{"compound": "the gas-phase reaction GeMe3(OiPr) → GeMe3(OH) + propene", "method": "CCSD(T)//PBE0-D3(BJ)", "remark": "not checked against measurements", "ΔH_rxn at 298 K [kJ/mol]": 59.5}
{"compound": "the gas-phase reaction Ru(EtCp)2 → Ru(EtCp) + EtCp", "method": "PBE0-D3(BJ)", "remark": "not checked against measurements", "ΔrH(298 K) [kJ/mol]": 571.4, "reaction entropy at 298 K and 1 bar [J/(mol K)]": 237}
{"compound": "gas-phase reaction CH3NHCHCH2 → CH2CHNH + CH3", "method": "CCSD(T)//PBE0-D3(BJ)", "ΔrH(298 K) [kJ/mol]": 293.3}
{"compound": "gas-phase reaction Si(CH3)3(OH) → Si(CH2)(CH3)2(OH) + H", "method": "rev-vdW-DF2//PBE0-D3(BJ)", "remark": "not checked against measurements", "ΔrH(298 K) [kJ/mol]": 421.6}
{"compound": "gas-phase ligand exchange Pt(MeCp)(CH3)3 + SiH3N(CH3)2 → Pt(N(CH3)2)(MeCp)(CH3)2 + SiH3CH3", "method": "r²SCAN-D4//ωB97X-D3(BJ)", "remark": "not checked against measurements", "ΔrH(298 K) [kJ/mol]": 62.5}
{"compound": "the gas-phase reaction Co(acac)2 + H2 → CoH(acac) + Hacac", "system": "acac: acetylacetonato", "method": "ωB97M-V//PBE0-D3(BJ)", "remark": "not checked against measurements", "ΔH_rxn at 298 K [kJ/mol]": 178.1, "Gibbs free energy change of the reaction at 298 K and 1 bar [kJ/mol]": 151, "Gibbs free energy change of the reaction at 500 K and 1 bar [kJ/mol]": 131, "Gibbs free energy change of the reaction at 700 K and 1 bar [kJ/mol]": 112}
{"compound": "gas-phase reaction iPr-dad → CH3CH(CH3)NCHCHNH + CH3CHCH2", "system": "iPr-dad: 1,4-diisopropyl-1,4-diazabutadiene", "method": "r²SCAN+rVV10//PBE0-D3(BJ)", "remark": "not checked against measurements", "ΔrH(298 K) [kJ/mol]": 101.5}
{"compound": "the gas-phase reaction Sn(iPr)(NMe2)3 + HF → Sn(iPr)F(NMe2)2 + HNMe2", "method": "r²SCAN-D4//PBE0-D3(BJ)", "remark": "not checked against measurements", "ΔH_rxn at 298 K [kJ/mol]": -78.7}
{"compound": "gas-phase reaction AlH2F → AlHF + H", "method": "ωB97M(2)//PBE0-D3(BJ)", "remark": "not checked against measurements", "ΔrH(298 K) [kJ/mol]": 354.5}
{"compound": "gas-phase reaction MoOF4 + SiH4 → Mo(O)HF3 + SiH3F", "method": "r²SCAN-D4//PBE0-D3(BJ)", "remark": "not checked against measurements", "ΔH_rxn at 298 K [kJ/mol]": 11.7}
{"compound": "gas-phase reaction Hf(CH3O)(MeCp)2(CH3) + Si(OH)(NH2)3 → Hf(OSi(NH2)3)(CH3O)(MeCp)2 + CH4", "system": "second reactant: a molecular model of a silanol on nitride; surface modeled: silicon nitride", "method": "PW6B95-D3(BJ)//ωB97X-D3(BJ)", "remark": "not checked against measurements", "ΔrH(298 K) [kJ/mol]": -188.4}
{"compound": "the gas-phase reaction InH3 + HF → InH2F + H2", "method": "ωB97M(2)//PBE0-D3(BJ)", "remark": "not checked against measurements", "ΔH_rxn at 298 K [kJ/mol]": -66.9}